Simulation summary

Crystal, Space group, System, Functional, Remark, Result
α-Al2O3, R-3c, "F on O's site next to Mg on Al's site, charge +1, spin 1/2, about C1 symmetry, nucleus: O with 3 Al at 1.88 to 2.08 Å and 1 Mg at 2.22 Å, with the most spin", PBEsol on HSE06 geometries, "HSE06, which gave the structure, may spread the hole too far", isotropic ¹⁷O hyperfine coupling a -22.9 MHz; axial ¹⁷O hyperfine coupling b (A∥ = a + 2b) -68.0 MHz; quadrupole coupling eQVzz/h of ¹⁷O -6.28 MHz; net spin on the atom (in its Voronoi cell) 0.443 electrons
monoclinic HfO2, No. 14, "(Ca_{Hf} + N_{O}) complex, charge +2, spin 1/2, on the O site with 3 Hf at a mean 2.08 Å, about C1 symmetry, nucleus: O with 1 N at 1.35 Å, 2 Hf at 2.17 to 2.55 Å and 1 Ca at 2.26 Å, 1.35 Å from the atom with the most spin", r²SCAN on HSE06 geometries, in a test radical the isotropic part was over 25% off the all-electron value, isotropic ¹⁷O hyperfine coupling a -24.6 MHz; axial ¹⁷O hyperfine coupling b (A∥ = a + 2b) -28.6 MHz
monoclinic ZrO2, P21/c, "Au on Zr's site, charge +2, spin 1/2, about C1 symmetry, nucleus: O with 1 Au at 2.04 Å and 3 Zr at 2.19 to 2.42 Å, 2.71 Å from the atom with the most spin", r²SCAN on HSE06 geometries, in a test radical the isotropic part was over 25% off the all-electron value, isotropic ¹⁷O hyperfine coupling a -4.44 MHz; axial ¹⁷O hyperfine coupling b (A∥ = a + 2b) -4.92 MHz